First-principles data

Compound; Space group; Theory; Result
zirconium tin oxide Zr₅Sn₃O; P6₃/mcm, No. 193; r²SCAN; "unscreened intraband plasma energy 2.84 eV; minimum unscreened plasma energy over polarizations 2.19 eV; lowest volume plasmon energy Ep 16.17 eV; opaque-surface solar absorptance α_sol 49 %; T_lum (film thickness 10 nm) 25 %; width of the hyperbolic frequency range 0.00 eV"
calcium beryllium germanide CaBe₂Ge₂; P4/nmm, No. 129; r²SCAN; "unscreened intraband plasma energy 5.34 eV; minimum unscreened plasma energy over polarizations 1.81 eV; lowest volume plasmon energy Ep 15.57 eV; opaque-surface solar absorptance α_sol 48 %; T_lum (film thickness 10 nm) 38 %; width of the hyperbolic frequency range 0.28 eV"
intermetallic Ca₂Rh₂Tl₃; C2/m, No. 12; r²SCAN; "unscreened intraband plasma energy 3.47 eV; minimum unscreened plasma energy over polarizations 2.67 eV; lowest volume plasmon energy Ep 10.71 eV; plasmonic quality factor −ε1/ε2 at 633 nm 0.12; opaque-surface solar absorptance α_sol 42 %; T_lum (film thickness 10 nm) 28 %"
intermetallic In₂Bi; I4/mmm, No. 139; r2SCAN+rVV10; "unscreened intraband plasma energy 8.71 eV; minimum unscreened plasma energy over polarizations 8.30 eV; lowest volume plasmon energy Ep 11.39 eV; plasmonic quality factor −ε1/ε2 at 633 nm 1.1; opaque-surface solar absorptance α_sol 18 %; T_lum (film thickness 10 nm) 15 %"
La₆AsP₂S₃; C2/m, No. 12; r2SCAN+rVV10; "unscreened intraband plasma energy 4.09 eV; minimum unscreened plasma energy over polarizations 3.96 eV; lowest volume plasmon energy Ep 1.55 eV; transparency window width above the plasmon energy 0.50 eV; opaque-surface solar absorptance α_sol 56 %; T_lum (film thickness 10 nm) 71 %"
intermetallic Ca₃Ru; Pnma, No. 62; r²SCAN; "unscreened intraband plasma energy 2.11 eV; minimum unscreened plasma energy over polarizations 1.69 eV; lowest volume plasmon energy Ep 8.26 eV; plasmonic quality factor −ε1/ε2 at 633 nm 0.19; opaque-surface solar absorptance α_sol 43 %; T_lum (film thickness 10 nm) 31 %"
yttrium rhodium germanide YRh₂Ge; P6₃/mmc, No. 194; r²SCAN; "unscreened intraband plasma energy 3.02 eV; minimum unscreened plasma energy over polarizations 1.70 eV; lowest volume plasmon energy Ep 17.15 eV; plasmonic quality factor −ε1/ε2 at 633 nm 0.28; opaque-surface solar absorptance α_sol 38 %; T_lum (film thickness 10 nm) 23 %"
Ca₃Ag₃SiP₂; P-62m, No. 189; r²SCAN; "unscreened intraband plasma energy 2.82 eV; minimum unscreened plasma energy over polarizations 2.12 eV; lowest volume plasmon energy Ep 1.35 eV; transparency window width above the plasmon energy 0.00 eV; opaque-surface solar absorptance α_sol 61 %; T_lum (film thickness 10 nm) 34 %"